Simulation summary

RbKGa2O4 (space group Pbca)
functional: r²SCAN+rVV10
net spin moment: 0.00 μB per atom